[DFT-LDA] cubic WNa2O4, -4.5% uniaxial strain along [111], other dimensions held: electron band mass = 0.52 m₀
[DFT (PBE)] wurtzite BN: electron band mass = 0.41 m₀
[revTPSS] ZrGeO4 (space group Pmmn): hole conductivity effective mass (directional harmonic mean) = 1.361 m₀
[r2SCAN meta-GGA] GeSSe, 2D form, +1.2% uniaxial strain in its plane, at right angles to a shortest lattice vector: computed band-gap energy = 0.35 eV
[optB88-vdW] Pb2HfTiO6 (space group P4/mmm) (remark: doubtful: it includes the strain energy of another functional's geometry): ΔE_f = -2.72 eV atom⁻¹
[DFT (PBEsol)] BaB6 (space group Pm-3m), -1.5% biaxial strain in the (111) plane: E_strain = 5.307 meV per atom, mean biaxial stress (tension positive) = -5.199 GPa
[HSE06@PBE] In4TeSeS2 (space group Pm), -2.25% biaxial strain in the (001) plane: computed lowest direct band-gap energy E_dir = 1.843 eV
[r2SCAN meta-GGA] ScKBr4 (space group Cmmm), +3% shear strain between [001] and [100] (remark: doubtful): electron band mass = 1.85 m₀